First-principles data

a shorted capacitor of tetragonal (P42/nmc) Hf0.5Zr0.5O2 (100) between Ta-ended TaN(111) electrodes, 8 cation planes thick, ordered alloy, clamped to the polar phase's lattice, pseudocubic indices, fourfold axis in the plane along the polar phase's long axis, rock-salt TaN strained to fit the film, abrupt single-domain model
functional: PBEsol with a finer k-mesh on r2SCAN+rVV10 geometries
remark: not checked against measurements; some inner layers became distorted; an electrode reconstructed; an electrode reconstructed in the reference capacitor
energy relative to the same capacitor with a polar film: 19 meV per formula unit

t-Hf₀.₅Zr₀.₅O₂(100) (space group P42/nmc) between N-terminated TiN(111) electrodes in short circuit, 8 cation planes thick, ordered alloy, clamped to the polar phase's lattice, pseudocubic indices, fourfold axis in the plane along the polar phase's long axis, rock-salt TiN strained to fit the film, abrupt single-domain model
functional: PBEsol with a finer k-mesh on r2SCAN+rVV10 geometries
remark: not checked against measurements; the film didn't stay uniform, so its phase and any polarization are only the starting ones; an electrode reconstructed; an electrode reconstructed in the reference capacitor
energy relative to the same capacitor with a polar film: 48 meV per formula unit